{"compound": "Sr2UP3", "space_group": "#12", "method": "r²SCAN+rVV10", "DOS effective mass m_d* of the conduction band [m0]": 11, "effective density of states in the conduction band at 300 K [cm⁻³]": 9.2e+20, "ΔE to next CB (same spin) [eV]": 0.01, "hole density-of-states effective mass [m0]": 22, "valence-band effective DOS at 300 K [cm⁻³]": 2.6e+21, "energy separation to the next valence band of the same spin [eV]": 0.06}
{"compound": "Mg2Mn3O8", "space_group": "#160", "method": "r²SCAN+U", "DOS effective mass m_d* of the conduction band [m0]": 2.0, "effective density of states in the conduction band at 300 K [cm⁻³]": 6.9e+19, "ΔE to next CB (same spin) [eV]": 0.13, "ΔE from CBM to opposite-spin CBM [eV]": 0.60, "valence-band hole effective mass [m0]": 10, "hole density-of-states effective mass [m0]": 7.3}